compound & symmetry & theory & result \\
\hline
NaGe$_2$VO$_6$ & C2/c & r2SCAN+U & m$_e$* (DOS) 10 m0; electron effective density of states (Nc) at room temperature 8.3e+20 cm^-3; ΔE to next CB (same spin) 0.83 eV; effective mass of holes 23 m0; density-of-states mass m$_d$* for holes 20 m0; N$_V$ (300 K) 2.3e+21 cm^-3 \\
Pb$_3$Li$_{14}$K$_2$O$_{14}$ & Immm & r2SCAN & energy separation between the two highest valence bands 0.00 eV \\
FeP$_2$O$_6$ & C2/c & HSE06 & theoretical minimum direct energy gap 3.97 eV \\
Hf$_2$MgSc$_8$ & C2/m & r2SCAN & mean atomic volume 24 Å^3/atom \\
VPt9Zn2 & P4/mmm & r2SCAN & log-log slope of magnetic moment versus volume 3.58; modulus of hydrostatic compression 243 GPa \\
SnSb$_2$Te$_3$ & P$\bar{3}$m1 & r2SCAN+rVV10 & unscreened plasma frequency 2.80 eV; Fermi-surface rms average of v$_F$ 4.34 ×10⁵ m/s; λ × ρ$_0$ 29.1 ×10⁻¹⁶ Ω m²; minimum plasma energy ħω_p 2.40 eV; highest plasma frequency ω$_p$ in any direction 2.98 eV; best-axis ρλ 25.9 ×10⁻¹⁶ Ω m² \\
ScMgYS$_4$ & Imma & r2SCAN shifted to the HSE06 gap & long-wavelength limit of the optical refractive index n$_∞$ 2.31; electronic contribution to the dielectric constant 5.32; RI at 589 nm 2.44; long-wavelength birefringence 0.019; birefringence value (Δn) at λ = 589 nm 0.032; direct absorption onset at α = 1 μm⁻¹ 3.14 eV \\
Sr2Pt4In3Ga & P-4m2 & r2SCAN & DOS at E$_F$ with SOC 0.45 per eV per atom \\
ZnCo$_2$Y$_2$ & C2/c & r2SCAN & number of 4d electrons per yttrium atom in filled states 2.3; yttrium 4d band centre (filled states only, Fermi level at zero) -1.91 eV; number of 3d electrons per cobalt atom in filled states 8.0; cobalt 3d band centre (filled states only, Fermi level at zero) -1.72 eV; number of 3d electrons per zinc atom in filled states 9.9; zinc 3d band centre (filled states only, Fermi level at zero) -7.10 eV \\
YBa$_5$O$_6$ & C2/m & r2SCAN & shear modulus of elasticity 41.6 GPa; modulus of elasticity 107 GPa; Poisson's ratio σ 0.28; crystallographic density D$_x$ 6.16 g/cm3; modulus of hydrostatic compression 82.4 GPa; universal elastic anisotropy (A$_U$) 0.02 \\
EuSn(PO4)2 & C2/m & r2SCAN & mean atomic volume 13 Å^3/atom \\
yavapaiite (KFeS$_2$O$_8$) & - & r2SCAN+U & bulk-to-shear modulus ratio 1.55; longitudinal wave velocity 4.97 km s⁻¹; transverse acoustic velocity 2.93 km s⁻¹; Debye velocity 3.25 km s⁻¹; Debye temperature θ$_D$ 403 K; theoretical minimum κ$_L$ 1.0 W/m-K \\